r2SCAN-D4/SMD//B3LYP-D4 gives the aqueous oxidation of the Si-Si bond of Si(OH)3-SiH2CH3 (a cluster model of carbon-doped silicon) by H2O2 (3 extra explicit H2O, [etchant] = 1 M, multistep oxidation pathway) (remark: this method missed its lab check) a Gibbs energy barrier at 25 °C (largest rise from the reactants or any minimum reached first) of 66.6 kJ/mol and a log10 of the Eyring rate per bond in s⁻¹ (25 °C, 1 mol/L of etchant) of 1.1. ωB97M-V/SMD//B3LYP-D4 predicts that aqueous-phase acidic Si–F hydrolysis with H3O⁺ in a Si(SiH3)3–F cluster representing silicon after halogen etching (adduct-free direct pathway, 1 M etchant, 2 added explicit waters) (remark: this method missed its lab check; probably too high, as the hydronium must stay beside the bond) has a Gibbs energy barrier at 25 °C (largest rise from the reactants or any minimum reached first) of 76.3 kJ/mol, a log10 of the Eyring rate per bond in s⁻¹ (25 °C, 1 mol/L of etchant) of -0.6 and a log10 of the second-order Eyring rate constant per bond in L mol⁻¹ s⁻¹ (25 °C, dilute limit) of -0.6. PBE0-D3(BJ)/SMD//B3LYP-D4 gives H3PO4 attack on a Si(OH)2F-OSi(OH)3 cluster representing SiO2 with Si–O bond rupture in aqueous medium (6 additional explicit H₂O, etchant at 1 mol L⁻¹, alternative pathway (associative) rather than the lowest found) (remark: this method missed its lab check) a Gibbs energy barrier at 25 °C (largest rise from the reactants or any minimum reached first) of 56.3 kJ/mol. PBE0-D3(BJ)/SMD//B3LYP-D4 gives Si–Ge bond oxidation in SiH2(GeH3)-GeH3 (SiGe cluster model) by aqueous H2O2 (6 additional H2O treated explicitly, etchant at 1 mol dm⁻³, oxidation in one elementary step as an alternative to the lowest route found) (remark: this method missed its lab check; a structure keeps a stray imaginary mode; ωB97M-V's barriers for Ge and SiGe are far above those from measured etch rates) a Gibbs energy barrier at 25 °C (largest rise from the reactants or any minimum reached first) of 117.2 kJ/mol. LC-ωPBE-D3(BJ)/SMD//B3LYP-D4 predicts that the aqueous cleavage of the Si-O bond of SiF-O at a corner of the cube Si8O12, whose other corners bear H (a cluster model of SiO2) by H3PO4 (associative attack at 1 molar etchant, with 3 more water molecules included explicitly) (remark: this method missed its lab check) has a Gibbs energy barrier at 25 °C (largest rise from the reactants or any minimum reached first) of 68.7 kJ/mol and a log10 of the Eyring rate per bond in s⁻¹ (25 °C, 1 mol/L of etchant) of 0.8. DLPNO-CCSD(T)/CBS//B3LYP-D4 plus ωB97M-V/SMD solvation gives water-induced Si–O bond scission in aqueous Si(OH)2F-OSi(OH)3 (a molecular model of SiO2) (associative path, 1 extra explicit water, pure water) (remark: this method missed its lab check) a Gibbs energy barrier at 25 °C (largest rise from the reactants or any minimum reached first) of 87.7 kJ/mol and a log10 of the Eyring rate per bond in s⁻¹ (25 °C, in pure water) of -2.6. PBE0-D3(BJ)/SMD//B3LYP-D4 gives aqueous Hf–N bond cleavage by HF and H3O⁺ in the HfF3-NH2 cluster model of an oxidized hafnium nitride surface (explicit solvation by 3 extra waters, 1 molar etchant in preassociated form, bond from metal to entering group formed first) (remark: this method missed its lab check; the metal has fewer neighbors than in many solids, so may react far more easily than its film; the metal may hold too few waters; ωB97M-V's barriers on metals are below measured ones) a Gibbs energy barrier at 25 °C (largest rise from the reactants or any minimum reached first) of 54.1 kJ/mol and a log10 of the Eyring rate per bond in s⁻¹ (25 °C, 1 mol/L of preassociated etchant) of 3.3. ωB97M-V/SMD//B3LYP-D4 predicts that the H3PO4-aided attack of water that breaks the Ge–Ge bond of the Ge cluster model GeH(GeH3)2-GeH3 in the aqueous phase (dissociative alternative pathway (not the lowest found), 3 added explicit waters, etchant concentration 1 M) (remark: this method missed its lab check; rough, as a constrained structure stands in for a saddle; ωB97M-V's barriers for Ge and SiGe are far above those from measured etch rates) has a Gibbs energy barrier at 25 °C (largest rise from the reactants or any minimum reached first) of 187.2 kJ/mol.